[r²SCAN+rVV10] bare Ru(0001), reaction RuCpEt(CO)2 → C9H9O2Ru* + H* (by C-H scission; RuCpEt(CO)2 = dicarbonyl(cyclopentadienyl)(ethyl)ruthenium), 1.01 nm² cell (remark: not checked against measurements): E(adsorbed products) − E(separated reactants) = -3.64 eV
[optB88-vdW//rev-vdW-DF2] decomposition of surface-bound CHNH to surface-bound HCN and hydrogen adatom on Ir(111) (remark: not checked against measurements): Δ_rE for separately adsorbed species = 0.53 eV